Simulation summary

Within r2SCAN+rVV10, C15H10ClNO2 (P-1) is found to have a mean Bader charge on carbon atoms of 0.21 e, a mean Bader charge on hydrogen atoms of 0.08 e, a mean Bader charge on oxygen atoms of -1.18 e, a mean Bader charge on nitrogen atoms of -1.31 e and a mean Bader charge on chlorine atoms of -0.24 e. BaSr2InN (P4/mmm) was studied in r2SCAN+rVV10, where its mean Bader charge on barium atoms equals 1.13 e, its mean Bader charge on strontium atoms equals 1.31 e, its mean Bader charge on indium atoms equals -1.77 e and its mean Bader charge on nitrogen atoms equals -1.98 e.